Formula  System  Method  Remark  Isotropic ²⁷Al hyperfine coupling a [MHz]  Axial ²⁷Al hyperfine coupling b (A∥ = a + 2b) [MHz]
θ-aluminum(III) oxide  Al vacancy, charge -2, spin 1/2, on the Al site with 4 O at a mean 1.77 Å, about Cs symmetry, nucleus: Al with 4 O at 1.75 to 1.77 Å, 4.31 Å from the atom with the most spin, mean of 2 alike  HSE06  the isotropic part lacks core polarization  0.72  0.36
w-aluminium nitride  vacancy–B complex (V_Al–B_Al), charge -2, spin 1/2, about C1 symmetry, nucleus: Al with 4 N at 1.88 to 1.90 Å, 4.65 Å from the atom with the most spin  HSE06  the isotropic part lacks core polarization  4.13  0.77